{"compound": "O vacancy decorated with 2 H atoms near the amorphous HfO2/amorphous In3GaZn2O8 interface", "system": "0.5 Å into the amorphous In3GaZn2O8 from interface 1", "method": "HSE06 hybrid DFT", "remark": "one site in one model; not checked against measurements", "energy gained by binding 2 separate interstitial H atoms from 6.3 Å into a-In3GaZn2O8 (positive if bound), E_F at the bottom of the a-In3GaZn2O8 conduction band [eV]": -1.00}